First-principles data

* Pb2TiVS6 (space group #25): DFT-LDA magnetic moment per atom 0.09 μB per atom
* Ba2ZrTiO6 (space group #225), -1% uniaxial strain along [110]: rigid-ion Morse (force field) energy relative to the unstrained structure 1.035 meV atom⁻¹, axial stress under uniaxial loading (tensile positive) -2.438 GPa
* rubidium iodide (RbI) (space group #221), on the lattice of KI: GGA-PBEsol calculated band-gap energy 3.68 eV; vs expt.: unstrained RbI (rocksalt, Fm-3m): band gap 6.1 eV
* Co2RuSi6 (space group #164): MACE-MPA-0 (machine-learned potential) frequency of the lowest Γ-point optical mode (negative values denote imaginary frequencies) 79.82 cm-1
* Cu3CoF6 (space group #14): PBE+U magnetic moment per atom 0.20 μB per atom
* BaZn2Si2 (space group #44): GGA-PBE V/N 21.1 Å^3/atom
* PtCrSTe (space group #160): rev-vdW-DF2 V/N 22.0 Å^3/atom
* SiI3 (space group C2/m), on the lattice of SiBr3: HSE06@PBE calculated band-gap energy 3.03 eV